Calculated properties

Task: estimate the r2SCAN+rVV10 result for a (100)-oriented surface of LaNi9In2 (P4/mbm, no. 127) (12.3 Å film).
Answer: work function 4.5 eV

Q: What does DFT-PBEsol give for a (11-20)-oriented surface of Ir2CoZn (R3m, no. 160) (5.4 Å film)?
A: The work function is 4.8 eV.

Task: estimate the DFT-PBEsol result for the (110) surface of Hf3Se4 (C2/m) (13.7 Å film).
Answer: work function 4.1 eV

Q: What does optB86b-vdW give for a (0001)-oriented surface of MgGa2 (P6_3/mmc, no. 194) (6.8 Å film) (remark: doubtful: the cells may differ in a second way, such as a distortion that only some of them made, so their differences needn't come from the stated change)?
A: The work function is 3.9 eV.

Task: estimate the DFT (LDA) result for a (111)-oriented surface of Mg3Ga (Pm-3m, no. 221) (12.4 Å film).
Answer: work function 3.6 eV

Q: What does DFT-PBEsol give for a (10-10)-oriented surface of Sc2Pd4ZnIn (R-3m, no. 166) (3.9 Å film)?
A: The work function is 3.8 eV.

Q: What does DFT-PBEsol give for a (311)-oriented surface of L12 NbRh3 (3.5 Å film)?
A: The work function is 4.5 eV.

Task: estimate the r2SCAN+rVV10 result for a (001)-oriented surface of Mo2IrNiGe2 (P-4m2, no. 115) (18.9 Å film).
Answer: work function 4.2 eV

Task: estimate the r2SCAN+rVV10 result for a (100)-oriented surface of Sc2Mn2CSi2 (I4/mmm, no. 139) (3.8 Å film).
Answer: work function 3.7 eV

Q: What does BEEF-vdW give for a (110)-oriented surface of Zr6C3O2 (C2/m, no. 12) (9.4 Å film)?
A: The work function is 3.5 eV.

Q: What does DFT-PBEsol give for the (110) surface of Fe5WSi4 (P4/mmm) (5.8 Å film)?
A: The work function is 4.9 eV.

Task: estimate the PBEsol+SOC result for a (001)-oriented surface of NiBi2O6 (P4_2/mnm, no. 136) (4.9 Å film).
Answer: work function 5.3 eV